With a collision-limit estimate on ωB97M-V//PBE0-D3(BJ), we obtain for the gas-phase reaction PF4 → PF3 + F (remark: not checked against measurements) a log10 of an upper bound on the high-pressure rate constant in s⁻¹ (200 °C) of -8.1, a log10 of an upper bound on the high-pressure rate constant in s⁻¹ (300 °C) of -3.8 and a log10 of an upper bound on the high-pressure rate constant in s⁻¹ (400 °C) of -0.8. With a collision-limit estimate on ωB97M(2)//PBE0-D3(BJ), we obtain for the gas-phase reaction GaMe2(CH2SiMe3) → GaMe2 + CH2SiMe3 (remark: not checked against measurements) a log10 of an upper bound on the high-pressure rate constant in s⁻¹ (200 °C) of -16.8, a log10 of an upper bound on the high-pressure rate constant in s⁻¹ (300 °C) of -10.4 and a log10 of an upper bound on the high-pressure rate constant in s⁻¹ (400 °C) of -6.0. With a collision-limit estimate on ωB97M-V//PBE0-D3(BJ), we obtain for the gas-phase reaction Ru(dmap)3 → Ru(dmap)2 + dmap (dmap: 1-dimethylamino-2-propoxo) (remark: not checked against measurements; a ground state's spin is unsure) a log10 of an upper bound on the high-pressure rate constant in s⁻¹ (200 °C) of -7.7, a log10 of an upper bound on the high-pressure rate constant in s⁻¹ (300 °C) of -2.5 and a log10 of an upper bound on the high-pressure rate constant in s⁻¹ (400 °C) of 1.2. Calculations on the gas-phase reaction Ta(NtBu)Cl3 → Ta(NtBu)Cl2 + Cl with a collision-limit estimate on ωB97M(2)//PBE0-D3(BJ) (remark: not checked against measurements) yield a log10 of an upper bound on the high-pressure rate constant in s⁻¹ (200 °C) of -34.4, a log10 of an upper bound on the high-pressure rate constant in s⁻¹ (300 °C) of -25.2 and a log10 of an upper bound on the high-pressure rate constant in s⁻¹ (400 °C) of -18.8. Calculations on the gas-phase reaction CuCp(C2H4) → CuCp + C2H4 with a collision-limit estimate on ωB97M(2)//PBE0-D3(BJ) (remark: not checked against measurements) yield a log10 of an upper bound on the high-pressure rate constant in s⁻¹ (200 °C) of -4.8, a log10 of an upper bound on the high-pressure rate constant in s⁻¹ (300 °C) of -1.0 and a log10 of an upper bound on the high-pressure rate constant in s⁻¹ (400 °C) of 1.6. With a collision-limit estimate on PBE0-D3(BJ), we obtain for the gas-phase reaction ZrF4(SMe2) → ZrF4 + Me2S (remark: not checked against measurements) a log10 of an upper bound on the high-pressure rate constant in s⁻¹ (200 °C) of 9.9, a log10 of an upper bound on the high-pressure rate constant in s⁻¹ (300 °C) of 11.2 and a log10 of an upper bound on the high-pressure rate constant in s⁻¹ (400 °C) of 12.1. With a collision-limit estimate on ωB97M(2)//PBE0-D3(BJ), we obtain for the gas-phase reaction Ni(CO)3(CNMe) → Ni(CO)3 + CNMe (CNMe: methyl isocyanide) (remark: not checked against measurements) a log10 of an upper bound on the high-pressure rate constant in s⁻¹ (200 °C) of -2.1, a log10 of an upper bound on the high-pressure rate constant in s⁻¹ (300 °C) of 1.3 and a log10 of an upper bound on the high-pressure rate constant in s⁻¹ (400 °C) of 3.7. With a collision-limit estimate on r2SCAN-D4//PBE0-D3(BJ), we obtain for the gas-phase reaction SbH2(NMe2) → SbH2 + NMe2 (remark: not checked against measurements) a log10 of an upper bound on the high-pressure rate constant in s⁻¹ (200 °C) of -1.2, a log10 of an upper bound on the high-pressure rate constant in s⁻¹ (300 °C) of 2.2 and a log10 of an upper bound on the high-pressure rate constant in s⁻¹ (400 °C) of 4.5. With a collision-limit estimate on PBE0-D3(BJ), we obtain for the gas-phase reaction HfI3 → HfI2 + I (remark: not checked against measurements) a log10 of an upper bound on the high-pressure rate constant in s⁻¹ (200 °C) of -24.0, a log10 of an upper bound on the high-pressure rate constant in s⁻¹ (300 °C) of -17.1 and a log10 of an upper bound on the high-pressure rate constant in s⁻¹ (400 °C) of -12.2. Calculations on the gas-phase reaction [Zr(SiH3)4]2 → 2 Zr(SiH3)4 with a collision-limit estimate on ωB97M(2)//PBE0-D3(BJ) (remark: not checked against measurements; a species has a lower, rearranged form) yield a log10 of an upper bound on the high-pressure rate constant in s⁻¹ (200 °C) of -26.6, a log10 of an upper bound on the high-pressure rate constant in s⁻¹ (300 °C) of -17.7 and a log10 of an upper bound on the high-pressure rate constant in s⁻¹ (400 °C) of -11.4. With a collision-limit estimate on r2SCAN-D4//PBE0-D3(BJ), we obtain for the gas-phase reaction TiHCl3 → TiHCl2 + Cl (remark: not checked against measurements) a log10 of an upper bound on the high-pressure rate constant in s⁻¹ (200 °C) of -30.6, a log10 of an upper bound on the high-pressure rate constant in s⁻¹ (300 °C) of -22.2 and a log10 of an upper bound on the high-pressure rate constant in s⁻¹ (400 °C) of -16.4. Calculations on the gas-phase reaction Sb(NMe2) → Sb + NMe2 with a collision-limit estimate on ωB97M-V//PBE0-D3(BJ) (remark: not checked against measurements; a ground state's spin is unsure) yield a log10 of an upper bound on the high-pressure rate constant in s⁻¹ (200 °C) of -4.3, a log10 of an upper bound on the high-pressure rate constant in s⁻¹ (300 °C) of -0.8 and a log10 of an upper bound on the high-pressure rate constant in s⁻¹ (400 °C) of 1.6.